Computed values

According to PBEsol on HSE06 geometries, the complex formed by a Mg-for-In substitution and a Mo-for-In substitution in c-In$_2$O$_3$ (charge +1, spin 1/2, on the In site with 6 O at a mean 2.18 Å and the In site with 6 O at a mean 2.19 Å, about C1 symmetry, nucleus: In with 6 O at 2.10 to 2.39 Å, 3.39 Å from the atom with the most spin) (remark: rough, as it's sensitive to the k-mesh; the isotropic part lacks core polarization) has an isotropic hyperfine coupling constant a$_{iso}$ for ¹¹⁵In of 44.0 MHz and an axial hyperfine parameter b for indium-115 (with A∥ = a + 2b) of 0.92 MHz.
At the DD-PBE0 on HSE06 geometries level, the complex formed by a Se-for-P substitution and a missing P atom in InP (charge +1, spin 1/2, about C1 symmetry, nucleus: In with 3 P at 2.55 to 2.60 Å and 1 In at 3.14 Å, with the most spin) (remark: this charge is never the stable one; the isotropic part lacks core polarization) shows an isotropic hyperfine coupling constant a$_{iso}$ for ¹¹⁵In of 1451 MHz and an axial hyperfine parameter b for indium-115 (with A∥ = a + 2b) of 67.9 MHz.
At the r2SCAN on HSE06 geometries level, a Co-for-Ga substitution in InGaZnO$_4$ in P2/m (Ga and Zn ordered in rows, charge -1, spin 3/2, about Cs symmetry, nucleus: In with 6 O at 2.15 to 2.22 Å, 3.6 Å from the atom with the most spin, mean of 2 alike) (remark: rough, as it's sensitive to the k-mesh; the isotropic part lacks core polarization) shows an isotropic hyperfine coupling constant a$_{iso}$ for ¹¹⁵In of 6.30 MHz and an axial hyperfine parameter b for indium-115 (with A∥ = a + 2b) of 0.49 MHz.